Computed values

sapphire (Al2O3), C–Cu complex (C_O–Cu_i), q = +1, S = 1, approximate C1 symmetry by r²SCAN on HSE06 geometries => summed spin population Σρ(Al) 0.13 electrons, summed spin population Σρ(C) 0.93 electrons, summed spin population Σρ(Cu) 0.50 electrons, summed spin population Σρ(O) 0.43 electrons
monoclinic HfO2 (space group P2_1/c, No. 14), Al–Ti complex (Al_Hf–Ti_Hf), spin-1/2 center with charge 0 and roughly C1 symmetry by DD-PBE0 on HSE06 geometries (remark: a lower, rearranged state exists) => summed spin population Σρ(Al) -0.01 electrons, summed spin population Σρ(Hf) -0.01 electrons, summed spin population Σρ(O) 1.04 electrons, summed spin population Σρ(Ti) -0.02 electrons
4H-SiC (space group P63mc), Al on Si's site next to Si on C's site, 4H polytype, charge 0, spin 1/2, on the quasi-cubic site of C and the quasi-cubic site of Si, about C3v symmetry by r²SCAN on HSE06 geometries => summed spin population Σρ(Al) 0.12 electrons, summed spin population Σρ(C) 0.36 electrons, summed spin population Σρ(Si) 0.53 electrons
wurtzite AlN (space group P63mc), Zr on Al's site next to Zr on Al's site, charge -1, spin 1/2, about Cs symmetry by r²SCAN on HSE06 geometries => summed spin population Σρ(Al) 0.20 electrons, summed spin population Σρ(N) 0.28 electrons, summed spin population Σρ(Zr) 0.52 electrons
hexagonal La2O3 (space group P-3m1), Al on La's site next to Y on La's site, charge +1, spin 1/2, about C1 symmetry by PBEsol on HSE06 geometries (remark: a lower, rearranged state exists) => summed spin population Σρ(Al) 0.00 electrons, summed spin population Σρ(La) 0.00 electrons, summed spin population Σρ(O) 1.01 electrons, summed spin population Σρ(Y) -0.01 electrons